Simulation summary

## SbAsSSe2 (space group C2/m)
SCAN+rVV10 results
remark: doubtful: the cell and its end members may not have kept one structure
energy of mixing from Sb2SSe2 and As2SSe2 in the R-3m structure: 22.96 meV/atom

## monoclinic Sb₃AsS₂Se₄ (space group Cm)
HSE06+D3(BJ) results
remark: doubtful: the cell and its end members may not have kept one structure
energy of mixing from Sb2SSe2 and As2SSe2 in the R-3m structure: 11.31 meV/atom

## SbAs3S2Se4 (space group Cm)
r2SCAN+D3(BJ) results
remark: doubtful: the cell and its end members may not have kept one structure
energy of mixing from Sb2SSe2 and As2SSe2 in the R-3m structure: 4.759 meV/atom